First-principles data

At the DFT-PBEsol level, Cu$_2$In$_3$Sn$_2$ [C2/m] shows a theoretical band gap of 0.0 eV.

According to vdW-DF2, ordered Sr$_{0.75}$Ca$_{0.25}$O$_3$ [C2] (+3.6% shear strain between [010] and [001]) has a theoretical band gap of 2.4 eV.

At the r2SCAN+D3(BJ) level, ordered BiYTe$_{1.5}$S$_{1.5}$ [Pm] shows a theoretical band gap of 0.9 eV.

At the DFT-r2SCAN level, ordered Hf$_{0.75}$Zr$_{0.25}$Sb$_{0.5}$As$_{0.5}$ [P3m1] shows a theoretical band gap of 0.0 eV.

At the HSE12 level, Fe6IrGa [R-3m] shows a theoretical band gap of 0.0 eV.

At the DFT-PBEsol level, NaHgSe [C2/m] (+2% uniaxial strain along [001], other dimensions held) shows a theoretical band gap of 1.2 eV.

At the HSE06+D3 level, HfPt$_2$S$_2$Se$_4$ [P3m1] shows a theoretical band gap of 0.8 eV.

According to r2SCAN+D4, wurtzite InN [P63mc] (+2.25% shear strain between [1-100] and [11-20]) (remark: doubtful: the gap is so narrow that the bands may be crossed or inverted) has a theoretical band gap of 0.0 eV. When unstrained InN (P63mc) is measured, the band gap is 0.7 eV (300 K, direct).

According to DFT-HSE06, MnZnF$_4$ [P1] (remark: not the ground state) has a theoretical band gap of 3.8 eV.

At the HISS level, Cr$_5$B$_3$ [I4/mcm] (+1.5% biaxial strain in the (001) plane) shows a theoretical band gap of 0.0 eV. In the lab, unstrained Cr5B3 (I4/mcm) shows a band gap of 0 eV (metallic, no gap).

At the HSEsol level, MgGa$_2$O$_4$ (magnesium gallate) [Cmce] shows a theoretical band gap of 3.7 eV.

At the DFT-r2SCAN level, Hf$_2$InSi$_2$ [Immm] (on the lattice of Hf2AlSi2) shows a theoretical band gap of 0.0 eV.

At the DFT-HSE06 level, YCo$_2$Mg$_3$ [P6/mmm] shows a theoretical band gap of 0.0 eV.

According to GW (G0W0@r2SCAN), PbO (lead(II) oxide) [Amm2] has a theoretical band gap of 1.9 eV. In experiments on PbO (phase not stated), the band gap is 2.8 eV.

According to DFT-HSE06, tetragonal rutile tin dioxide (-2.25% biaxial strain in the (100) plane) has a theoretical band gap of 3.2 eV. In experiments on unstrained SnO2 (rutile, P42/mnm), the band gap is 3.5 eV.

According to DFT-HSE06, CdScSbS [R3m] (on the lattice of CdInSbS) has a theoretical band gap of 1.1 eV.